Computed values

Crystal; Symmetry; Case; Functional; Remark; Result
wurtz-stannite Cu₂CdSiS₄; -; XPS Si 2p3/2 signal; HSE06; -; core-electron binding energy (CEBE) measured from the VB top 100.56 eV
Pt2S3; R-3m; at 600 K; r2SCAN+rVV10; -; "50% thermal conductivity accumulation frequency at 100 nm grain size 87 1/cm; 90% thermal conductivity accumulation frequency at 100 nm grain size 139 1/cm"
tetragonal Cu₂MoS₄ (copper molybdenum sulfide); No. 111; -; r2SCAN+rVV10 and r2SCAN; signs depend on the cell's orientation; "piezoelectric modulus e14 0.03 C m⁻²; piezoelectric modulus e36 0.08 C m⁻²"
orthorhombic Ba₂SrSnO (barium strontium tin oxide); No. 74; free holes; r2SCAN with spin–orbit coupling; The undoped crystal's own electrons and holes change the coefficient by 10 μV/K or more up to 10¹⁹ per cm³ at 300 K, up to 10²⁰ at 600 K and up to 10²⁰ at 900 K, and the second set's often at heavier doping and lower temperature too. Those values, of which some even have their sign reversed, hang on the overlap, and on giving electrons and holes the same relaxation time. r2SCAN can close a real gap. HSE06 gives these bands no gap; "S at carrier concentration 1e+18 cm⁻³ and T = 900 K 12 μV K⁻¹; S at carrier concentration 1e+19 cm⁻³ and T = 900 K 24 μV K⁻¹; S at carrier concentration 1e+20 cm⁻³ and T = 900 K 97 μV K⁻¹; S at carrier concentration 1e+21 cm⁻³ and T = 900 K 82 μV K⁻¹"
cubic HfW₂O₈ (hafnium tungsten oxide); No. 198; -; r2SCAN; -; "maximum e31,f 0.24 C m⁻²; maximum piezoelectric energy-harvesting figure of merit (FOM) 0.6 GPa"
PbS2; Pa-3; -; r2SCAN+rVV10; -; formation enthalpy -0.37 eV per atom
Ti3Sn; Cmcm; -; r2SCAN; -; formation enthalpy -0.34 eV per atom
β-CuSCN; No. 186; -; r2SCAN; -; largest ωLO among the polar modes 2206 1/cm